First-principles data

Calculations on substitutional Sr on the Ba site in Ba4O3 [P-43m, cubic] (1 in every 16 substituted) with r²SCAN+D4 yield a substitution energy of -0.07 eV.
Calculations on substitutional Al on the B site in FeB-type TiB (1 in every 16 substituted) with HSE06 hybrid DFT yield a substitution energy of 3.14 eV.
With HSE06 hybrid DFT, we obtain for Sn substituting for Mg in MgTi3C [Pm-3m] (1 in 8) a substitution energy of -1.80 eV.
Calculations on substitutional S on the P site (6-fold site) in Zn4KP3 [R-3m, rhombohedral] (1 in every 12 substituted) with HSE06 hybrid DFT (remark: doubtful: it includes the strain energy of another functional's geometry) yield a substitution energy of 0.07 eV.